## monoclinic HfO2 (space group P2_1/c, #14), Hf monovacancy (V_{Hf}), net spin 0 μB at charge 0 and 1 μB at charge -1
DD-r²SCAN results
remark: a lower electronic state was found; such values missed their lab check
vertical optical emission energy, conduction band to defect, charge 0 before capture: 0.15 eV

## beta-Si3N4, Pb dopant on a Si site (Pb_{Si}), net spin 1 μB at charge -1 and 0 μB at charge -2
HISS results
remark: one charge is never the lowest (negative U); it has rearranged away from the named sites; such values missed their lab check
vertical optical emission energy, conduction band to defect, charge -1 before capture: 0.64 eV
Franck-Condon photoionization energy for electron release from charge -2: 4.89 eV
vertical PL energy, valence band hole captured by the defect at q = -2: 1.73 eV
vertical valence-band-to-defect transition energy, initial charge -1: 5.98 eV